Calculations on zirconium sulfide (Zr2S) (space group P6_3/mmc, hexagonal) (-1.5% uniaxial strain along [0001]) with hybrid DFT (HSE06) yield a DOS near EF (about ±0.2 eV) of 0.297 states/eV per atom, an elastic strain energy of 3.442 meV/atom and a uniaxial tensile stress (negative in compression) of -3.643 GPa.
Calculations on Ta2WIr (space group Fm-3m) with DFT-LDA (remark: doubtful) yield a DOS near EF (about ±0.2 eV) of 0.674 states/eV per atom and an avg. Fermi velocity vF of 4.443 10⁵ m/s.